First-principles data

We ran PBEsol on Ga_{Cd} (site 5 of 6) in Cd6SSe2Te3 (space group Cm) (1-in-18 replacement) (remark: doubtful) and found that its substitution energy E_sub is 0.83 eV. When Ag_{Pd} in YPdAl5 (space group P4/mmm) (1-in-4 replacement) is calculated with PET-OMAD-S (machine-learned potential), the substitution energy E_sub is 2.24 eV. When W_{Ta} (site 2 of 2) in Ta3Mo8 (space group C2/m) (1-in-9 replacement) is calculated with HSE06, the substitution energy E_sub is 0.48 eV. When Cd_{In} (site 1 of 2) in In4BSb5 (space group Cm) (1-in-12 replacement) is calculated with PET-MAD-S 1.6 (machine-learned potential), the substitution energy E_sub is 0.36 eV. We ran HSE06 on In_{Al} in L21 TiCu2Al (1-in-8 replacement) (remark: doubtful: it includes the strain energy of another functional's geometry) and found that its substitution energy E_sub is 0.64 eV. We ran HSE06 on Pt_{Ir} in IrSn2 (space group Fm-3m) (1-in-8 replacement) and found that its substitution energy E_sub is -0.69 eV. We ran PBEsol on In_{Bi} in YbAgBi (space group P63mc) (1-in-12 replacement) and found that its substitution energy E_sub is 0.20 eV. When Y_{Ti} in B11 TiAg (1-in-16 replacement) is calculated with LDA (remark: doubtful: it includes the strain energy of another functional's geometry), the substitution energy E_sub is 0.89 eV.